First-principles data

CuPd(110) on AlF3(11−20) (rhombohedral trifluoride structure) by r²SCAN+rVV10 => interlayer distance at the interface 2.66 Å
BaF2(111) with a K(110) overlayer by r²SCAN+rVV10 => interlayer distance at the interface 2.66 Å